Simulation summary

- HoMnSn₂ (Pbam, #55): DFT-r2SCAN G-modulus 41 GPa, E 102 GPa